Simulation summary

RuRh2Pd (R-3m, rhombohedral); DFT-PBEsol; enthalpy of formation: 0.0 eV/atom
Sc2BiSe(10-10) surface (R-3m, rhombohedral), 4.6 Å slab; DFT-HSE06 (remark: doubtful: it includes the strain energy of another functional's geometry); surface energy σ: 0.7 J/m²
NaMnO4 (P2_1/c, monoclinic), neutral Mn monovacancy, 24-atom cell, μi = μi(pure element); SCAN+rVV10 (remark: doubtful: it includes the strain energy of another functional's geometry); E_form: 6.6 eV
LaYO3 (P-6m2), neutral Y-on-La antisite, 45-atom cell, from the pure elements; PET-OMat-S (machine-learned potential); E_form: -0.3 eV
Ca2Cu3Ga2 (C2/m), Li substituting for Ga, 1 in 8; optB88-vdW (remark: doubtful: it includes the strain energy of another functional's geometry); substitution energy: 0.8 eV
Cr8Rh (I4/mmm, tetragonal), neutral Cr monovacancy (14-fold site), 27-atom host supercell; DFT-r2SCAN; DOS within ~0.4 eV of EF: 0.915 states/eV per atom
fcc Co, substitutional Zr, 1 out of 27; WC (remark: doubtful); total spin moment per cell: 38.11 μB
Mg3V2O8 (Cmce); r2SCAN+D3(BJ); enthalpy of formation: -2.9 eV/atom